Simulation summary

Within PBEsol+D3(BJ), ε-InSe [P-6m2] is found to have an elastic constant C33 of 64.95 GPa and an elastic constant C44 of 17.07 GPa.
Within AM05, InAlO3 [R3m] is found to have an elastic constant C33 of 319.9 GPa, an elastic constant C44 of 102.7 GPa, a Poisson's ratio νH in the Hill approximation of 0.298, an aggregate compressional wave velocity VP of 7.269 km s⁻¹, a shear sound speed (polycrystalline) of 3.896 km s⁻¹ and a Debye temperature from elastic wave velocities of 580.6 K.
B2NP [P-4m2] was studied in PBEsol, where its elastic constant C33 equals 504.7 GPa, its elastic constant C44 equals 248.6 GPa, its Poisson's ratio νH in the Hill approximation equals 0.147, its calculated Vickers hardness (empirical relation) equals 32.39 GPa, its aggregate compressional wave velocity VP equals 12.70 km s⁻¹ and its shear sound speed (polycrystalline) equals 8.173 km s⁻¹.
W3Nb2 [I4/mmm] was studied in PBEsol, where its elastic constant C33 equals 434.5 GPa, its elastic constant C44 equals 98.37 GPa, its Drude ħω_p (rms average over x, y and z) equals 7.315 eV, its in-plane Drude plasma frequency equals 7.569 eV, its intraband plasma energy for polarisation parallel to the c axis equals 6.780 eV and its directionally averaged resistivity–mean free path product equals 7.941 10⁻¹⁶ Ω m².
Within PBEsol, YScAlN3 [P3m1] is found to have an elastic constant C33 of 428.6 GPa, an elastic constant C44 of 123.3 GPa, a Poisson's ratio νH in the Hill approximation of 0.248, an aggregate compressional wave velocity VP of 8.569 km s⁻¹, a shear sound speed (polycrystalline) of 4.957 km s⁻¹ and a Debye temperature from elastic wave velocities of 731.4 K.
Within LAK, SiGe [R-3m] is found to have an elastic constant C33 of 182.7 GPa and an elastic constant C44 of 58.83 GPa.
Be3CdO4 [I-42m] (using the Be3ZnO4 cell parameters) was studied in r²SCAN+rVV10, where its elastic constant C33 equals 305.0 GPa, its elastic constant C44 equals 95.00 GPa, its Poisson's ratio νH in the Hill approximation equals 0.361, its aggregate compressional wave velocity VP equals 8.412 km s⁻¹, its shear sound speed (polycrystalline) equals 3.923 km s⁻¹ and its Debye temperature from elastic wave velocities equals 660.9 K.
Within PBE, Hg2SSe [R-3m] is found to have an elastic constant C33 of 86.35 GPa, an elastic constant C44 of 16.69 GPa, a Poisson's ratio νH in the Hill approximation of 0.365, an aggregate compressional wave velocity VP of 3.024 km s⁻¹, a shear sound speed (polycrystalline) of 1.396 km s⁻¹ and a Debye temperature from elastic wave velocities of 164.2 K.
Within PBE, Al2PAs [P-4m2] (using the Ga2PAs cell parameters) is found to have an elastic constant C33 of 112.2 GPa, an elastic constant C44 of 56.15 GPa, a Poisson's ratio νH in the Hill approximation of 0.241, an aggregate compressional wave velocity VP of 6.626 km s⁻¹, a shear sound speed (polycrystalline) of 3.871 km s⁻¹ and a Debye temperature from elastic wave velocities of 453.1 K.
Within LDA, 2H-WS2 [P63/mmc] is found to have an elastic constant C33 of 77.53 GPa, an elastic constant C44 of 28.66 GPa and a Poisson's ratio νH in the Hill approximation of 0.195.
PbSi2N4 [I-42d] was studied in GFN1-xTB (tight binding), where its elastic constant C33 equals 196.5 GPa, its elastic constant C44 equals 79.54 GPa, its Poisson's ratio νH in the Hill approximation equals 0.294, its aggregate compressional wave velocity VP equals 6.053 km s⁻¹, its shear sound speed (polycrystalline) equals 3.271 km s⁻¹ and its Debye temperature from elastic wave velocities equals 467.8 K.
SbTaS4 [P-6m2] was studied in rVV10, where its elastic constant C33 equals 47.06 GPa and its elastic constant C44 equals 4.43 GPa.
Within PBEsol, YAgSi [P-62m] is found to have an elastic constant C33 of 172.7 GPa, an elastic constant C44 of 77.37 GPa, a Poisson's ratio νH in the Hill approximation of 0.247, an aggregate compressional wave velocity VP of 5.330 km s⁻¹, a shear sound speed (polycrystalline) of 3.087 km s⁻¹ and a Debye temperature from elastic wave velocities of 380.4 K.
KLaSn2O6 [P4/mmm] was studied in PBE, where its elastic constant C33 equals 271.4 GPa, its elastic constant C44 equals 75.02 GPa, its Poisson's ratio νH in the Hill approximation equals 0.256, its aggregate compressional wave velocity VP equals 6.408 km s⁻¹, its shear sound speed (polycrystalline) equals 3.669 km s⁻¹ and its Debye temperature from elastic wave velocities equals 505.3 K.
Experimentally, unstrained CdI2 (CdI2 type, P-3m1) has a Poisson's ratio of 0.305 (298 K, Hill average of single-crystal elastic constants, Brillouin scattering). Within LDA, CdI2 [P42/nmc] (using the HgI2 cell parameters) is found to have an elastic constant C33 of 19.31 GPa, an elastic constant C44 of 9.45 GPa and a Poisson's ratio νH in the Hill approximation of 0.321.
Within PBE, PdPtTe2 [P-3m1] is found to have an elastic constant C33 of 142.6 GPa, an elastic constant C44 of 19.44 GPa, a Poisson's ratio νH in the Hill approximation of 0.405, an aggregate compressional wave velocity VP of 3.580 km s⁻¹, a shear sound speed (polycrystalline) of 1.434 km s⁻¹ and a Debye temperature from elastic wave velocities of 170.8 K.
CaZrO2Se [P4/mmm] was studied in PBE, where its elastic constant C33 equals 139.1 GPa, its elastic constant C44 equals 29.06 GPa, its Poisson's ratio νH in the Hill approximation equals 0.263, its aggregate compressional wave velocity VP equals 6.449 km s⁻¹, its shear sound speed (polycrystalline) equals 3.660 km s⁻¹ and its Debye temperature from elastic wave velocities equals 455.0 K.
Sc2SeTe2 [R-3m] was studied in LDA, where its elastic constant C33 equals 54.44 GPa, its elastic constant C44 equals 18.51 GPa and its Poisson's ratio νH in the Hill approximation equals 0.216.
Ga3PAs2 [P3m1] was studied in PBE+D3(BJ), where its elastic constant C33 equals 150.9 GPa, its elastic constant C44 equals 39.06 GPa, its Poisson's ratio νH in the Hill approximation equals 0.253, its calculated Vickers hardness (empirical relation) equals 6.677 GPa, its aggregate compressional wave velocity VP equals 5.253 km s⁻¹ and its shear sound speed (polycrystalline) equals 3.023 km s⁻¹.
Within LDA, LiNO3 [R-3c] is found to have an elastic constant C33 of 90.13 GPa and an elastic constant C44 of 28.22 GPa.
In4TeSe2S [P3m1] was studied in PBE+D3(BJ), where its elastic constant C33 equals 34.60 GPa, its elastic constant C44 equals 10.30 GPa and its Poisson's ratio νH in the Hill approximation equals 0.269.
TaNbS8 [P422] was studied in PBEsol, where its elastic constant C33 equals 180.4 GPa and its elastic constant C44 equals 41.69 GPa.
PbSnO2 [P4mm] was studied in rev-vdW-DF2, where its elastic constant C33 equals 28.89 GPa, its elastic constant C44 equals 23.14 GPa and its Poisson's ratio νH in the Hill approximation equals 0.268.
Within r2SCAN, Ba2LaSbO6 [R-3] is found to have an elastic constant C33 of 179.7 GPa and an elastic constant C44 of 40.27 GPa.